crystal & system & functional & remark & result \\
\hline
pristine Al(111) & ordered monolayer of the phosphonic acid C6H7O3P (R-PO(OH)2 → RPO3H* + ½ H2, R = phenyl), 4.84 × 10¹⁴ molecules/cm², 2 per cell & optB88-vdW on rev-vdW-DF2 geometries & this kind of calculation missed its lab check; such changes were mostly too negative; noisy by about 0.05 eV; a thicker slab binds a little more weakly & work function shift ΔΦ on coating -1.95 eV \\
bare β-Mo2N(001) & ordered monolayer of the phosphonic acid C12H27O3P (R-PO(OH)2 → RPO3H* + ½ H2, R = dodecyl), 3.69 molecules per nm², 2 per cell & BEEF-vdW on rev-vdW-DF2 geometries & this kind of calculation missed its lab check; r2SCAN+rVV10's magnetism here may be an artefact; such changes were mostly too negative; protons moved, so the layer isn't quite the equation's product & work function shift ΔΦ on coating -0.93 eV \\
bare CoSi2(111), ending in a Si-Co-Si trilayer & ordered monolayer of the carboxylic acid C13H26O2 (R-COOH → RCOO* + ½ H2, R = dodecyl), 4.1 × 10¹⁴ molecules/cm², 2 per cell & optB88-vdW on rev-vdW-DF2 geometries & this kind of calculation missed its lab check; such changes were mostly too negative; noisy by about 0.05 eV & work function shift ΔΦ on coating -2.56 eV \\
bare GaN(10-10) & ordered monolayer of the sulfonic acid C6H6O3S (R-SO3H → RSO3* + H*, R = phenyl, H* on a surface anion), 2.43 molecules per nm², 2 per cell & rev-vdW-DF2 & this kind of calculation missed its lab check; such changes were mostly too negative & surface-dipole contribution to the work function change on coating (vacuum-level step, no band bending) -0.61 eV \\
bare Pt(111) & ordered monolayer of the amine C10H6F17N (R-NH2 → RNH2*, R = 1H,1H,2H,2H-perfluorodecyl), 3 molecules per nm², 1 per cell & r²SCAN+rVV10 on rev-vdW-DF2 geometries & this kind of calculation missed its lab check; such changes were mostly too negative & work function shift ΔΦ on coating -1.35 eV \\
bare rutile TiO2(110) & ordered monolayer of the carboxylic acid C7H5F9O2 (R-COOH → RCOO* + H*, R = 1H,1H,2H,2H-perfluorohexyl, H* on a surface anion), 2.61 molecules per nm², 1 per cell & optB88-vdW on rev-vdW-DF2 geometries & this kind of calculation missed its lab check; sensitive to the slab's thickness; such changes were mostly too negative & surface-dipole contribution to the work function change on coating (vacuum-level step, no band bending) -0.24 eV \\
bare WC(0001), ending in W & ordered monolayer of the phosphonic acid C6H7O3P (R-PO(OH)2 → RPO3H* + ½ H2, R = phenyl), 3.42 × 10¹⁴ molecules/cm², 1 per cell & rev-vdW-DF2 & this kind of calculation missed its lab check; such changes were mostly too negative & work function shift ΔΦ on coating -2.75 eV \\
bare RuAl(110) surface & ordered monolayer of the thiol C8H18S (R-SH → RS* + ½ H2, R = octyl), 3.99 × 10¹⁴ molecules/cm², 1 per cell & BEEF-vdW on rev-vdW-DF2 geometries & this kind of calculation missed its lab check; r2SCAN+rVV10's magnetism here may be an artefact; such changes were mostly too negative & work function shift ΔΦ on coating -1.11 eV \\
bare tetragonal W2N(001), of the β-Mo2N type & ordered monolayer of the phosphonic acid C18H39O3P (R-PO(OH)2 → RPO3H* + ½ H2, R = octadecyl), 3.64 molecules per nm², 2 per cell & BEEF-vdW on rev-vdW-DF2 geometries & this kind of calculation missed its lab check; such changes were mostly too negative & work function shift ΔΦ on coating -1.83 eV \\
bare ZrN(100) surface & ordered monolayer of the thiol C4H10S (R-SH → RS* + ½ H2, R = butyl), 4.77 × 10¹⁴ molecules/cm², 1 per cell & BEEF-vdW on rev-vdW-DF2 geometries & this kind of calculation missed its lab check; such changes were mostly too negative & work function shift ΔΦ on coating 0.97 eV \\
pristine Rh(111) & ordered monolayer of the amine C4H11N (R-NH2 → RNH2*, R = butyl), 5.36 × 10¹⁴ molecules/cm², 1 per cell & optB88-vdW on rev-vdW-DF2 geometries & this kind of calculation missed its lab check; such changes were mostly too negative; noisy by about 0.05 eV & work function shift ΔΦ on coating -3.35 eV \\
H-saturated diamond(111) with a single H bonded to each surface C atom & ordered monolayer of the alkyne C12H5F17 (C-H* + R-C≡CH → C-CH=CHR*, R = 1H,1H,2H,2H-perfluorodecyl), 2.61 × 10¹⁴ molecules/cm², 1 per cell & optB88-vdW on rev-vdW-DF2 geometries & this kind of calculation missed its lab check; such changes were mostly too negative & surface-dipole contribution to the work function change on coating (vacuum-level step, no band bending) 0.19 eV \\
bare NiAl(110) surface & ordered monolayer of the sulfonic acid C12H26O3S (R-SO3H → RSO3* + ½ H2, R = dodecyl), 3.46 × 10¹⁴ molecules/cm², 2 per cell & rev-vdW-DF2 & this kind of calculation missed its lab check; such changes were mostly too negative & work function shift ΔΦ on coating -0.67 eV \\
pristine Cu(100) & ordered monolayer of the thiol C7H8S (R-SH → RS* + ½ H2, R = benzyl), 5.26 × 10¹⁴ molecules/cm², 2 per cell & r²SCAN+rVV10 on rev-vdW-DF2 geometries & this kind of calculation missed its lab check; without the metal adatoms that real thiolates bind; such changes were mostly too negative & work function shift ΔΦ on coating -1.21 eV \\
pristine Pd(111) & ordered monolayer of the carboxylic acid C19H38O2 (R-COOH → RCOO* + ½ H2, R = octadecyl), 5.09 × 10¹⁴ molecules/cm², 1 per cell & optB88-vdW on rev-vdW-DF2 geometries & this kind of calculation missed its lab check; r2SCAN+rVV10's magnetism here may be an artefact; such changes were mostly too negative; noisy by about 0.05 eV & work function shift ΔΦ on coating -1.38 eV \\
pristine Ni(111) & ordered monolayer of the carboxylic acid C13H10O2 (R-COOH → RCOO* + ½ H2, R = biphenyl-4-yl), 4.81 × 10¹⁴ molecules/cm², 2 per cell & optB88-vdW on rev-vdW-DF2 geometries & this kind of calculation missed its lab check; such changes were mostly too negative; noisy by about 0.05 eV & work function shift ΔΦ on coating -1.72 eV \\
pristine Ti(0001) & ordered monolayer of the amine C4H11N (R-NH2 → RNH2*, R = butyl), 5.39 × 10¹⁴ molecules/cm², 2 per cell & BEEF-vdW on rev-vdW-DF2 geometries & this kind of calculation missed its lab check; r2SCAN+rVV10's magnetism here may be an artefact; such changes were mostly too negative; without spin, though the layer may be magnetic; its size may be too small, as electrons may leak into the layer & work function shift ΔΦ on coating -2.68 eV \\
pristine Ag(111) & ordered monolayer of the phosphonic acid C6H2F5O3P (R-PO(OH)2 → RPO3H* + ½ H2, R = pentafluorophenyl), 3.47 × 10¹⁴ molecules/cm², 2 per cell & BEEF-vdW on rev-vdW-DF2 geometries & this kind of calculation missed its lab check; such changes were mostly too negative & work function shift ΔΦ on coating 1.29 eV \\
bare Ta(110) & ordered monolayer of the sulfonic acid C8H18O3S (R-SO3H → RSO3* + ½ H2, R = octyl), 4.35 molecules per nm², 1 per cell & BEEF-vdW on rev-vdW-DF2 geometries & this kind of calculation missed its lab check; such changes were mostly too negative; its size may be too small, as electrons can leak through the layer & work function shift ΔΦ on coating -3.22 eV \\
bare Ir(111) & ordered monolayer of the sulfonic acid C8H18O3S (R-SO3H → RSO3* + ½ H2, R = octyl), 4.49 molecules per nm², 2 per cell & optB88-vdW on rev-vdW-DF2 geometries & this kind of calculation missed its lab check; such changes were mostly too negative; noisy by about 0.05 eV & work function shift ΔΦ on coating -1.92 eV \\
bare MgO(100) surface & ordered monolayer of the phosphonic acid C12H27O3P (R-PO(OH)2 → RPO3H* + H*, R = dodecyl, H* on a surface anion), 4.55 × 10¹⁴ molecules/cm², 2 per cell & rev-vdW-DF2 & this kind of calculation missed its lab check; such changes were mostly too negative; protons moved, so the layer isn't quite the equation's product; the molecules pull a cation off the surface, and may etch it & surface-dipole contribution to the work function change on coating (vacuum-level step, no band bending) 0.06 eV \\
bare TiN(100) & ordered monolayer of the sulfonic acid C4H10O3S (R-SO3H → RSO3* + ½ H2, R = butyl), 3.74 molecules per nm², 1 per cell & r²SCAN+rVV10 on rev-vdW-DF2 geometries & this kind of calculation missed its lab check; such changes were mostly too negative & work function shift ΔΦ on coating 1.24 eV \\
bare tetragonal SrTiO3(001), SrO-ended & ordered monolayer of the carboxylic acid C11H5F17O2 (R-COOH → RCOO* + H*, R = 1H,1H,2H,2H-perfluorodecyl, H* on a surface anion), 3.3 × 10¹⁴ molecules/cm², 1 per cell & r²SCAN+rVV10 on rev-vdW-DF2 geometries & this kind of calculation missed its lab check; such changes were mostly too negative & surface-dipole contribution to the work function change on coating (vacuum-level step, no band bending) 3.43 eV \\
hydroxylated monoclinic ZrO$_{2}$($\bar{1}$11) with 4.5 bridging OH per nm² & ordered monolayer of the silanetriol C10H7F17O3Si (O-H* + R-Si(OH)3 → O-Si(OH)2R* + H2O, R = 1H,1H,2H,2H-perfluorodecyl), 2.25 × 10¹⁴ molecules/cm², 1 per cell & r²SCAN+rVV10 on rev-vdW-DF2 geometries & this kind of calculation missed its lab check; such changes were mostly too negative; the silanes aren't cross-linked; protons moved, so the layer isn't quite the equation's product; includes a rearrangement of the surface & surface-dipole contribution to the work function change on coating (vacuum-level step, no band bending) 0.39 eV \\
pristine Re(0001) & ordered monolayer of the thiol C12H26S (R-SH → RS* + ½ H2, R = dodecyl), 5.08 × 10¹⁴ molecules/cm², 1 per cell & BEEF-vdW on rev-vdW-DF2 geometries & this kind of calculation missed its lab check; such changes were mostly too negative & work function shift ΔΦ on coating -1.65 eV \\
bare AlN(10$\bar{1}$0) surface & ordered monolayer of the phosphonic acid C11H25O3P (R-PO(OH)2 → RPO3H* + H*, R = undecyl, H* on a surface anion), 4.32 × 10¹⁴ molecules/cm², 2 per cell & BEEF-vdW on rev-vdW-DF2 geometries & this kind of calculation missed its lab check; such changes were mostly too negative; protons moved, so the layer isn't quite the equation's product; the molecules pull a cation off the surface, and may etch it & surface-dipole contribution to the work function change on coating (vacuum-level step, no band bending) -0.53 eV \\
clean β-Ga$_{2}$O$_{3}$(010) & ordered monolayer of the thiol C10H5F17S (R-SH → RS* + H*, R = 1H,1H,2H,2H-perfluorodecyl, H* on a surface anion), 2.91 × 10¹⁴ molecules/cm², 2 per cell & rev-vdW-DF2 & this kind of calculation missed its lab check; such changes were mostly too negative & surface-dipole contribution to the work function change on coating (vacuum-level step, no band bending) -0.03 eV \\
pristine W(110) & ordered monolayer of the thiol C11H25NS (R-SH → RS* + ½ H2, R = 11-aminoundecyl), 3.54 × 10¹⁴ molecules/cm², 1 per cell & r²SCAN+rVV10 on rev-vdW-DF2 geometries & this kind of calculation missed its lab check; such changes were mostly too negative & work function shift ΔΦ on coating -2.66 eV \\
bare RuO$_{2}$(110) surface & ordered monolayer of the amine C4H11N (R-NH2 → RNH2*, R = butyl), 3.4 × 10¹⁴ molecules/cm², 2 per cell & optB88-vdW on rev-vdW-DF2 geometries & this kind of calculation missed its lab check; r2SCAN+rVV10's magnetism here may be an artefact; such changes were mostly too negative; noisy by about 0.05 eV; without spin, though the layer may be magnetic & work function shift ΔΦ on coating -1.98 eV \\
pristine Ru(0001) & ordered monolayer of the carboxylic acid C7HF5O2 (R-COOH → RCOO* + ½ H2, R = pentafluorophenyl), 2.65 × 10¹⁴ molecules/cm², 1 per cell & rev-vdW-DF2 & this kind of calculation missed its lab check; such changes were mostly too negative & work function shift ΔΦ on coating -0.11 eV \\
OH-terminated α-quartz SiO$_{2}$(0001) with 9.7 geminal OH groups per nm² & ordered monolayer of the aminosilane C11H19NSi (O-H* + R-SiMe2(NMe2) → O-SiMe2R* + HNMe2, R = benzyl), 2.44 × 10¹⁴ molecules/cm², 2 per cell & r²SCAN+rVV10 on rev-vdW-DF2 geometries & this kind of calculation missed its lab check; such changes were mostly too negative & surface-dipole contribution to the work function change on coating (vacuum-level step, no band bending) -0.71 eV \\
alpha-phase Al$_{2}$O$_{3}$ with a clean exposed (1$\bar{1}$02) plane & ordered monolayer of the amine C12H27N (R-NH2 → RNH2*, R = dodecyl), 2.74 × 10¹⁴ molecules/cm², 2 per cell & r²SCAN+rVV10 on rev-vdW-DF2 geometries & this kind of calculation missed its lab check; such changes were mostly too negative & surface-dipole contribution to the work function change on coating (vacuum-level step, no band bending) -2.05 eV \\